Simulation summary

amorphous Si3N4 with 4.3 NH2 and 4.3 NH per nm², (cyclopentadienyl)tris(dimethylamido)hafnium adsorbed on a full inhibitor layer of trichloro(propyl)silane (bound by Si(nPr)Cl3 + H* → SiC3H7Cl2* + HCl; 2.6 per nm²), less one molecule per cell,, 1.16 nm² cell | optB88-vdW//r²SCAN+rVV10 (remark: not checked against measurements; one patch of a glass that a learned potential made; the slab has a lower form) | molecular ΔE_ads (negative for binding) -0.98 eV
cyclo[CH(SiI2)CHCHCHCH]* → cyclo[CH(SiI)CHCHCHCH]* + I* on Co/Si-terminated CoSi(100) | harmonic transition-state theory on optB88-vdW//rev-vdW-DF2 (remark: the same calculation in rev-vdW-DF2 missed its lab check on barriers) | log10 of the reverse rate coefficient in s⁻¹ per surface site at 300 °C, for unit coverages of the reacting species 8.8
reaction in water in which HO2⁻ oxidizes the Ge-H bond of Ge(SiH3)2(OH)-H (a molecular model of SiGe), 3 extra explicit H2O, [etchant] = 1 M, multistep oxidation pathway | PBE0-D3(BJ)/SMD//B3LYP-D4 (remark: this method missed its lab check; ωB97M-V's barriers for Ge and SiGe are far above those from measured etch rates) | ΔG‡(25 °C, largest rise from reactants or any earlier minimum) 106.7 kJ mol⁻¹ | base-10 logarithm of the per-bond Eyring rate in s⁻¹ at 25 °C and an etchant concentration of 1 mol L⁻¹ -5.9
low-density amorphous InGaZnO4 (5.24 g/cm³), Ga atom (bonded to 4 O; 1.84 Å from the defect) at an O vacancy (charge 0; the missing O was bonded to 1 In, 2 Ga and 1 Zn; nearest metals Zn at 1.7 Å, Ga at 1.8 Å, Ga at 1.9 Å, In at 2.5 Å and Zn at 3.7 Å) | LAK on r²SCAN geometries (remark: such values missed their lab check; a learned potential made the glass) | quadrupole interaction constant C_Q of the ⁷¹Ga nucleus -12.0 MHz